Calculated properties

In experiments on undoped InGaZnO4 (R-3m), the band gap is 3.5 eV (single crystal).
Q: What does HSE06 hybrid DFT give for Ge replacing Zn in InGaZnO4 (indium gallium zinc oxide) in No. 160 (1/4 substitution)?
A: The calculated widest gap near the Fermi level is 1.788 eV and the calculated gap between filled and empty levels is 1.281 eV.

Task: estimate the HSE06 hybrid DFT result for Si replacing Ga in Ca3Cu7Ga2 in No. 12 (1/6 substitution).
Answer: density of states within about 0.4 eV of the Fermi level 0.383 states/eV per atom

Q: What does HSE06 hybrid DFT give for AuCu2Ag in P4/mmm?
A: The density of states within about 0.4 eV of the Fermi level is 0.226 states/eV per atom.

Task: estimate the MS-B86bl result for UWC2 in No. 62.
Answer: density of states within about 0.4 eV of the Fermi level 0.938 states/eV per atom

Q: What does rev-vdW-DF2 give for the (0001) surface of Mg2RuIn in No. 194 (slab thickness = 8.3 Å)?
A: The density of states within about 0.2 eV of the Fermi level is 0.606 states/eV per atom.

Task: estimate the DFT (PBEsol) result for H replacing O (4-fold site) in bridgmanite (magnesium metasilicate) (1/24 substitution).
Answer: net spin moment of the cell 1 μB and largest spin moment on one atom 0.114 μB

Q: What does r2SCAN meta-GGA give for P substituting for S in BaAl2S2Se2 in Cccm (1 in 8)?
A: The substitution energy is 3.0 eV.

Q: What does DFT (PBEsol) give for RhCo4 in No. 187?
A: The density of states within about 0.4 eV of the Fermi level is 1.114 states/eV per atom, the spin polarisation near the Fermi level is -27.54 %, the shear modulus (Hill average) is 122.3 GPa, the Young's modulus (Hill average) is 314.3 GPa, the elastic constant C11 is 425.7 GPa and the elastic constant C12 is 181.1 GPa.